Computed values

InBSb2 in P3m1 by PET-OMat-S (machine-learned potential) -> heat of formation 0.4 eV per atom
K2ZnSiH8 in P3m1 by optB88-vdW (remark: doubtful: it includes the strain energy of another functional's geometry) -> heat of formation -0.1 eV per atom
VMo2As in I-42m by DFT (PBE) -> heat of formation -0.2 eV per atom
zircon-type YAsO4 in I4_1/amd by SCAN (remark: doubtful: it includes the strain energy of another functional's geometry) -> heat of formation -2.7 eV per atom
ScMnO3 in R-3c by RPBE (remark: doubtful: it includes the strain energy of another functional's geometry) -> heat of formation -2.4 eV per atom
HfWCN in R3m by r2SCAN meta-GGA -> heat of formation -0.8 eV per atom
CaTiO2Se in P4/mmm by MACE-MPA-0 (machine-learned potential) -> heat of formation -2.4 eV per atom
HfW2TaSi4 in Pm by PET-OMat-S (machine-learned potential) -> heat of formation -0.3 eV per atom
ordered In0.4Ga0.6As in R3m by MACE-MPA-0 (machine-learned potential) -> heat of formation -0.3 eV per atom
LiBaF3 in Pm-3m by PET-MAD-S 1.6 (machine-learned potential) -> heat of formation -3.8 eV per atom
Ga3AlAs3Sb in Amm2 by r2SCAN+D4 -> heat of formation -0.4 eV per atom
Mn2CoNi in P4/mmm by SevenNet-l3i5 (machine-learned potential) -> heat of formation 0.0 eV per atom
PtNi3GeSi3 in Pm by DFT-LDA (remark: doubtful: it includes the strain energy of another functional's geometry) -> heat of formation -0.5 eV per atom
PtAg2Cu3 in Cm by DFT (PBEsol) -> heat of formation 0.0 eV per atom
Ta2MnFe in P4/mmm by DFT-LDA (remark: doubtful: it includes the strain energy of another functional's geometry) -> heat of formation -0.2 eV per atom
MgGe2O5 in P-1 by LAK (remark: doubtful: it includes the strain energy of another functional's geometry) -> heat of formation -2.2 eV per atom
Mg14SiSb in Amm2 by DFT (PBE) -> heat of formation 0.0 eV per atom
Mo2VS4Se2, isolated sheet by PET-OMat-S (machine-learned potential) -> heat of formation -0.8 eV per atom
ordered In0.25Al0.75 in Cmmm by PET-OMat-S (machine-learned potential) (remark: doubtful: it relaxed to a cell whose proportions differ from the given one's by over 8%) -> heat of formation 0.2 eV per atom
ordered Hf0.5Zr0.5N in P3m1 by MS2 (remark: doubtful: it includes the strain energy of another functional's geometry) -> heat of formation -1.8 eV per atom
GeHf3O8 in Pmmm by DFT (PBEsol) -> heat of formation -3.1 eV per atom
Pb3Cd2S4Se in R3m by DFT (PBE) -> heat of formation -0.5 eV per atom
VFeNiGe in F-43m by DFT (PBE) (remark: doubtful) -> heat of formation -0.2 eV per atom
ordered Sn0.25Ge0.75S in Pm by rev-vdW-DF2 -> heat of formation -0.4 eV per atom